Calculated properties

compound & theory & calculated Eg(In0.6875Al0.3125As0.875Sb0.125) [eV] \\
\hline
In0.6875Ga0.3125As0.875Sb0.125/In0.6875Al0.3125As0.875Sb0.125, (001) orientation, at the in-plane lattice constant of In0.9375Al0.0625As & HSE06 with spin–orbit coupling & 0.668 \\